First-principles data

At the SevenNet-l3i5 (machine-learned potential) level, ordered CdSnSe₁.₅Te₀.₅ (space group #99) shows a V/N of 27.3 Å³/atom.